DFT results

With r2SCAN, we obtain for Ba4MgIr3O12 (R-3m) a Curie Weiss temperature of -82 K.

Calculations on La12Co6Si (Im-3) with r²SCAN with spin–orbit coupling yield an orbital moments (spins along b, La) of -0.005 μB.

With r2SCAN, we obtain for SrAuZn2Si (Imm2) a quadrupole coupling size (Au) of 189 MHz and a highest NQR line (Au) of 108 MHz.

Calculations on Cu2ZnIrO6 (P1) with r2SCAN yield a slowest magnon speed of 21 km/s.

With r²SCAN with spin–orbit coupling, we obtain for Fe4Ni5 (I4/mmm) an orbital moments (spins along c, Fe) of 0.056 μB and an orbital moments (spins along a, Fe) of 0.055 μB.

Calculations on the 197Au Mössbauer resonance in Y2IrAuAl4 (Amm2) with r2SCAN yield a quadrupole splitting (Au) of 1.78 mm/s, a field gradient Vzz (Au) of 16.6 ×10²¹ V/m² and a field gradient's asymmetry (Au) of 0.25.

Calculations on Ti2AuZn6 (Cmmm) with r2SCAN yield a quadrupole coupling size (Au) of 101 MHz and a highest NQR line (Au) of 50.7 MHz.

Calculations on ScTiCo2Sb2 (Pmn2_1) with r²SCAN with spin–orbit coupling yield a magnetic anisotropy constant of 0.026 MJ/m³, a magnetic anisotropy energy of 0.0085 meV per magnetic atom and a spin magnetisation of 0.05 T.